Simulation summary

M-EuTaO4; r²SCAN and HSE06; highest polar longitudinal frequency 831 cm-1
BaInAlTe4 (space group P4/nbm); r²SCAN and r²SCAN+rVV10; highest polar longitudinal frequency 328 cm-1
ordered Mg0.125Cd0.875O (space group P3m1); r2SCAN; highest polar longitudinal frequency 532 cm-1
barium copper fluoride BaCuF4 (space group Cmc21); r²SCAN and HSE06; highest polar longitudinal frequency 566 cm-1
lanthanum yttrium selenide LaYSe3 (space group Pnma); r²SCAN and r²SCAN+rVV10; highest polar longitudinal frequency 237 cm-1
β′-LiNiPO4; r²SCAN+U and HSE06; highest polar longitudinal frequency 1187 cm-1
CdGa4P4S (space group R3m); r2SCAN; highest polar longitudinal frequency 390 cm-1
barium copper cadmium sulfide Ba2Cu2Cd2S5 (space group C2/m); r2SCAN; highest polar longitudinal frequency 306 cm-1
ZnCo(PO4)(OH) (space group P-1); r²SCAN+U and HSE06; highest polar longitudinal frequency 3612 cm-1
Tm2CuB4O10 (space group P21/c); r²SCAN and HSE06; highest polar longitudinal frequency 1303 cm-1
lithium iron chloride Li6FeCl8 (space group I4/mmm); r²SCAN+U and HSE06; highest polar longitudinal frequency 374 cm-1
SrB2O4 (space group Pbcn); r2SCAN; highest polar longitudinal frequency 1586 cm-1
rubidium platinum chloride Rb2PtCl6 (space group Fm-3m); r²SCAN and r²SCAN+rVV10; highest polar longitudinal frequency 340 cm-1
ordered Mg0.75Cd0.25O (space group Cmmm); r2SCAN; highest polar longitudinal frequency 660 cm-1
Co2TeO3 (space group C2/c); r²SCAN+U and HSE06; highest polar longitudinal frequency 654 cm-1
yttrium sulfide YS2 (space group C2/m); r2SCAN; highest polar longitudinal frequency 325 cm-1
AsS2 (space group C2); r²SCAN and r²SCAN+rVV10; highest polar longitudinal frequency 493 cm-1
Ag2HgSI2 (space group Cmc21); r²SCAN and r²SCAN+rVV10; highest polar longitudinal frequency 355 cm-1
beta-LiVO(AsO4); r²SCAN+U and HSE06; highest polar longitudinal frequency 1025 cm-1
platinum tin selenide PtSnSe4 (space group P2/m); r²SCAN and r²SCAN+rVV10; highest polar longitudinal frequency 235 cm-1
Li2Mg2Si4O11 (space group P-1); r2SCAN; highest polar longitudinal frequency 1176 cm-1
Sr2NCl (space group R-3m); r2SCAN; highest polar longitudinal frequency 452 cm-1
K2UO4 (space group I4/mmm); r2SCAN; highest polar longitudinal frequency 782 cm-1
strontium vanadium oxide SrV3O7 (space group Pnma); PBEsol+U; highest polar longitudinal frequency 1052 cm-1
Gd3ScO6 (space group Cmc21); r²SCAN and HSE06; highest polar longitudinal frequency 683 cm-1
lutetium titanium oxide Lu2Ti2O7 (space group C2/m); r2SCAN; highest polar longitudinal frequency 947 cm-1
Ag2PdF4 (space group I4/mmm); r2SCAN; highest polar longitudinal frequency 543 cm-1
ordered Zr0.5Ti0.5O2 (space group I41/a); r2SCAN; highest polar longitudinal frequency 839 cm-1
NiSeO4 (space group Cmcm); r²SCAN+U and HSE06; highest polar longitudinal frequency 955 cm-1
calcium bismuth copper sulfide CaBiCuS3 (space group P21/m); r2SCAN; highest polar longitudinal frequency 289 cm-1
SrCaB5O9Cl·H2O (space group P1); r2SCAN; highest polar longitudinal frequency 3503 cm-1
BaI2 (space group P-62m); r²SCAN and r²SCAN+rVV10; highest polar longitudinal frequency 130 cm-1